First-principles data

According to DFT-r2SCAN, an extra Sr atom in phosphosilicate glass with one P to eight Si (charge 0, mean over cells' lowest sites) (remark: this method missed its lab check; the glass is a bond-switching model) has a distance from Sr to its nearest atom of 2.31 Å.